compound	symmetry	functional	lowest ω_opt(Γ) (r2SCAN+U, < 0 if imaginary) [cm-1]	max. phonon frequency at q = 0 (r2SCAN+U, without NAC) [cm-1]	lowest vibrational frequency among modes that double the unit cell (r2SCAN with Hubbard U, negative for an unstable mode) [cm-1]	largest imaginary phonon frequency (r2SCAN+U, reported as negative, 0 if none) [cm-1]	maximum phonon frequency ω_max calculated with r²SCAN+U [cm-1]	centroid of the r2SCAN+U phonon DOS [cm-1]
monoclinic LiCo3MoO5	C2/c	harmonic phonons (r2SCAN+U, with PBEsol+U's Born charges)	131	596	67	0	636	313